DFT results

amorphous HfO2 with 6.7 OH per nm², reaction [C6H6N]* + ZrCl4 → Cl* + [C6H6N]ZrCl3 at a full inhibitor layer of aniline (bound by aniline + OH* → C6H6N* + H2O; 4.2 per nm²), 1.19 nm² cell, gas at 10 Pa | transition-state theory on rev-vdW-DF2//r²SCAN+rVV10 (remark: not checked against measurements; one patch of a glass that a learned potential made; with estimated vibrations) | log10 of the first-order rate constant for reaction of the adsorbed species, in s⁻¹, at 250 °C 0.5
bare Cu(111) surface, reaction [C2H3O2]* + Hf(OiPr)4 → OiPr* + [C2H3O2]Hf(OiPr)3* (Hf(OiPr)4 = tetraisopropoxohafnium) at a full inhibitor layer of acetic acid (bound by AcOH → C2H3O2* + ½ H2; 6.7 per nm²), 1.48 nm² periodic slab, gas held at 10 Pa | transition-state theory on optB88-vdW//r²SCAN+rVV10 (remark: not checked against measurements; a lower path may exist; with estimated vibrations) | log10 of the first-order rate constant for reaction of the adsorbed species, in s⁻¹, at 250 °C -15.4
amorphous SiO2 with 4.1 OH per nm², reaction O-H* + RuCpEt(CO)2 → O-Ru(C5H5)(CO)2* + C2H6 (RuCpEt(CO)2 = dicarbonyl(cyclopentadienyl)(ethyl)ruthenium) at a full inhibitor layer of bis(dimethylamino)dimethylsilane (bound by SiMe2(NMe2)2 + H* → SiC4H12N* + C2H7N; 2.1 per nm²), 1.45 nm² cell, gas at 10 Pa | transition-state theory on rev-vdW-DF2//r²SCAN+rVV10 (remark: not checked against measurements; a structure isn't fully relaxed; from a constrained structure, not a true saddle; one patch of a glass that a learned potential made; the slab has a lower form; with estimated vibrations) | log10 of the first-order rate constant for reaction of the adsorbed species, in s⁻¹, at 250 °C -22.3
bare W(110) surface, reaction HfCl4 → HfCl3* + Cl* at a full inhibitor layer of aniline (bound by aniline → C6H6N* + ½ H2; 2.7 per nm²), 1.48 nm² periodic slab, gas held at 10 Pa | transition-state theory on optB88-vdW//r²SCAN+rVV10 (remark: not checked against measurements; from a constrained structure, not a true saddle; the top may be a constrained point on the way into the layer; with estimated vibrations) | log10 of the first-order rate constant for reaction of the adsorbed species, in s⁻¹, at 250 °C 12.0
TiN(111) with a full monolayer of O at the next-layer N lattice sites and 1/3 ML H bonded to O, reaction Ru(PhEt)(Et-chd) → C16H21Ru* + H* (by C-H scission; Ru(PhEt)(Et-chd) = (1-ethyl-1,4-cyclohexadiene)(ethylbenzene)ruthenium), 0.93 nm² periodic slab, gas held at 10 Pa | transition-state theory on rev-vdW-DF2//r²SCAN+rVV10 (remark: this method missed its lab check on sticking probabilities; crowded by its periodic images; with estimated vibrations) | log10 of the first-order rate constant for reaction of the adsorbed species, in s⁻¹, at 250 °C -18.8